Simulation summary

## monoclinic V3O5F3 in Cc
HSE06 results
largest unsigned sphere-projected magnetic moment among vanadium sites: 0.75 μB
largest unsigned sphere-projected magnetic moment among oxygen sites: 0.11 μB

## monoclinic intermetallic Mg2Pd4Au3 in C2/m
r²SCAN results
V_zz(Mg): -0.23 ×10²¹ V/m²
EFG asymmetry parameter η at the Mg site: 0.85
magnitude of e²qQ/h at the Mg site: 1.09 MHz
highest NQR transition frequency for Mg: 0.294 MHz

## huntite-type terbium ferroborate
r2SCAN+U results
spacing between the uppermost valence band and the next one of like spin: 0.15 eV

## rhombohedral intermetallic CaAu2Zn in R-3m
r²SCAN results
mean atomic volume: 21.2 A^3/atom